First-principles data

We ran ωB97M-V//ωB97X-D3(BJ) on the gas-phase oxidative addition MoCp2 + SiH2Cl2 → Mo(SiH2Cl)Cp2Cl (remark: this method missed its lab check on activation energies; spin-contaminated) and found that its enthalpic barrier at 298 K from infinitely separated reactants along the singlet reaction path is 30.4 kJ/mol.
We ran r²SCAN on Si-doped InP (F-43m, 3.1×10²⁰ cm⁻³, 1.56% of P sites substituted) (neutral dopant repeated periodically, cell clamped at the dopant-free r2SCAN+rVV10 lattice, SO coupling ignored) (remark: not checked against measurements) and found that its carrier group velocity at the Fermi surface divided by that of the pristine host band, corrected for the array's zone folding is 0.90, its unfolded spectral weight at the Fermi wave vector k$_F$ is 75 %, its Si character of the band at the Fermi surface is 6.3 % and its contribution of the replaced host atom to the band at the Fermi surface before doping is 1.2 %.
We ran transition-state theory on HSE06-D3(BJ)//r2SCAN+rVV10 with a CCSD(T) cluster correction on the etch step (*O)3Si(OH) + HF(g) → (*O)3SiF + H2O(g) (HF replacing OH) on amorphous SiO$_2$ surface with 1.4 free OH/nm² (Si site, reactant r(Si-O) = 1.62, 1.63, 1.65, 1.66 Å, rupture of the 1.62 Å bond, A$_{cell}$ = 1.45 nm²) (remark: r2SCAN+rVV10 missed its lab check on barriers; one patch of a glass that a learned potential made; one site of one small amorphous model; the surface is metastable, as it has a lower form) and found that its common logarithm of the rate in s⁻¹ per empty site for crossing the barrier from the gas at 1 Torr and 25 °C is -10.4, its common logarithm of the rate in s⁻¹ per empty site for crossing the barrier from the gas at 1 Torr and 250 °C is -4.9, its common logarithm of the rate in s⁻¹ per empty site for crossing the barrier from the gas at 1 Torr and 600 °C is -2.0, its log₁₀ of the surface reaction rate constant k (s⁻¹) from the adsorbed state at 25 °C is -6.7, its log₁₀ of the surface reaction rate constant k (s⁻¹) from the adsorbed state at 250 °C is 1.2 and its log₁₀ of the surface reaction rate constant k (s⁻¹) from the adsorbed state at 600 °C is 5.3.
When the reaction Ru(PhEt)(Et-chd) → Ru(PhEt)* + Et-chd (Ru(PhEt)(Et-chd) = (1-ethyl-1,4-cyclohexadiene)(ethylbenzene)ruthenium) on β-phase Si$_3$N$_4$(0001) covered by 6.0 OH and 6.0 NH per nm² (1.50 nm² surface unit cell, gas-phase pressure of 10 Pa) is calculated with transition-state theory on rev-vdW-DF2//r2SCAN+rVV10 (remark: this method missed its lab check on sticking probabilities; a lower path may exist; from a constrained structure, not a true saddle; the slab has a lower form; with estimated vibrations), the lg(r$_{net}$ / s⁻¹) per site, competing pathways excluded, T = 150 °C is -29.7, the lg(r$_{net}$ / s⁻¹) per site, competing pathways excluded, T = 250 °C is -24.5, the lg(r$_{net}$ / s⁻¹) per site, competing pathways excluded, T = 350 °C is -20.9 and the lg(r$_{net}$ / s⁻¹) per site, competing pathways excluded, T = 450 °C is -18.4.
When an O atom (bonded to 2 In and 1 Ga at 1.81 to 2.19 Å) in amorphous indium-gallium oxide (3:1 In:Ga) (pristine structure from quench run 2) is calculated with LAK on r2SCAN geometries (remark: such values missed their lab check; a learned potential made the glass), the oxygen-17 quadrupolar coupling C_Q is 5.00 MHz.
We ran RPBE on rescaled rev-vdW-DF2 geometries on Mn in place of one Mo atom 0.7 Å below the stepped Mo(321) surface (remark: the same calculation in rev-vdW-DF2 missed its lab check on pure metals; reference state: its moment differs between functionals, so its structure may too) and found that its segregation energy relative to the equivalent site 4.0 Å below the surface (negative if this site is favored) is -0.42 eV.
When polar orthorhombic (Pca21) HfO2 with Al on 6.25% of the cation sites and compensating vacancies on 1.56% of the O sites, with the dopants filling adjacent cation planes in turn, normal to the polar phase's b axis (stress-free, Hf30Al2O63 cell, uniform polarization reversal with oxygen crossing the cation planes, through Pbcm) is calculated with r²SCAN (remark: the same calculation in r2SCAN+rVV10 missed its lab check; real films switch at far lower fields), the intrinsic switching field from the maximum slope of the energy path, forward is 18.0 MV/cm and the theoretical intrinsic coercivity from the steepest slope of the polarization-reversal path, backward is 19.7 MV/cm.
We ran CCSD(T)//ωB97X-D3(BJ) on the formation of the SiBrI$_2$⁺/F⁻ ion pair in electron collisions with free SiFBrI$_2$ molecules (remark: not checked against measurements) and found that its thermochemical reaction threshold ΔE(0 K) is 10.23 eV.
When the ligand transfer O* + NbF5 → O-NbF4* + F*, which hands F to a top Al atom (originally bonded to 3 O) on clean amorphous Al$_2$O$_3$ surface (surface unit cell of 1.11 nm²) is calculated with HSE06-D3(BJ)//r2SCAN+rVV10 (remark: not checked against measurements; a higher saddle may lie on the way; a ligand has nearly transferred in the adsorbed state; one patch of a glass that a learned potential made; other bonds change too), the E$_a$ from the adsorbed state is 0.40 eV and the E$_a$,overall (largest rise from any state to a later one) is 0.40 eV.
We ran PBE0-D3(BJ) on the gas-phase reaction MgCp(OiPr) → MgCp + OiPr (remark: not checked against measurements) and found that its bond-breaking enthalpy at 298 K is 375.7 kJ/mol and its ΔS of reaction at T = 298 K and p = 1 bar is 144 J/(mol K).
When the reaction O-H* + MoO2Cl2 → O-MoO2Cl* + HCl at a full inhibitor layer of trimethoxy(propyl)silane (bound by Si(nPr)(OMe)3 + H* → SiC5H13O2* + CH4O; 2.3 per nm²), less one molecule per cell, on hydroxylated monoclinic ZrO$_2$(-111) facet bearing 4.5 bridging OH groups per square nanometer (1.33 nm² surface unit cell, gas-phase pressure of 10 Pa) is calculated with transition-state theory on rev-vdW-DF2//r2SCAN+rVV10 (remark: not checked against measurements; an unconfirmed saddle; with estimated vibrations), the activation energy of the reaction from the adsorbed state, from the local Arrhenius slope at 400 °C is 0.49 eV, the log10 of the rate constant from the adsorbed state in s⁻¹ at 400 °C is 9.5, the log10(k_−1/s⁻¹) for the reverse step at 400 °C is 8.4 and the log10 of the reaction probability at 400 °C is 0.0.
When an O atom (bonded to 1 In and 2 Ga at 1.84 to 2.32 Å) in InGaZnO$_4$ in a low-density amorphous state at 4.75 g/cm³ (pristine structure from quench run 4) is calculated with r²SCAN (remark: such values missed their lab check; a learned potential made the glass), the oxygen-17 quadrupolar coupling C_Q is 4.19 MHz and the η$_Q$ is 0.07.
When P2 on Si-terminated TaSi$_2$(10-12) is calculated with rev-vdW-DF2 (remark: this method missed its lab check; the surface itself rearranges), the formation energy w.r.t. PH$_3$(g) + H$_2$(g) is -2.71 eV.
We ran HSE06 on r2SCAN+rVV10 geometries on layered hexagonal (held flat) AlN with Lu on 33.3% of the cation sites (clamped to the wurtzite phase's (0001) plane at 0% biaxial strain, one quasi-random Al32Lu16N48 cell) (remark: not checked against measurements) and found that its valence band maximum relative to that of the wurtzite film, aligned at the anions is 1.25 eV and its conduction band offset (this phase's CBM minus the wurtzite film's, aligned on the anions) is -0.48 eV.
When the aqueous cleavage of the Si-Ge bond of SiH(SiH3)2-GeH3 (a cluster model of SiGe) by water (3 further explicit waters, in pure water, direct path with no adduct) is calculated with ωB97M-V/C-PCM//B3LYP-D4 (remark: this method missed its lab check), the ΔG$_{RC}$ relative to isolated reactants (T = 25 °C) is 33.7 kJ/mol, the ΔG(TS1) vs. separated reactants (Si-O forms, Si-Ge breaks, 25 °C) is 138.2 kJ/mol, the Gibbs energy of the first intermediate relative to the separated reactants (with the bond broken and a new group on the center, 25 °C) is 142.4 kJ/mol, the Gibbs free energy of the second intermediate (bond cleaved, new group on the central atom) relative to the separated reactants at 25 °C is 124.2 kJ/mol, the G$_{rel}$ of the 3rd TS (2 H transfers, T = 25 °C, separated reactants as reference) is 123.8 kJ/mol and the Gibbs free energy of the product complex relative to the separated reactants at 25 °C is -13.5 kJ/mol.
We ran PBEsol on monoclinic Hf$_{0.5}$Zr$_{0.5}$O$_2$, space group P21/c, doped with calcium (3.12% of cation sites) and containing 1.56% compensating oxygen vacancies (coherent with the (111) plane of the polar phase at +1% biaxial strain, in its own most stable orientation, one SQS supercell (Zr$_{16}$Hf$_{15}$CaO$_{63}$)) (remark: not checked against measurements) and found that its ΔE relative to the polar Pca2_1 film is 21.8 meV per formula unit.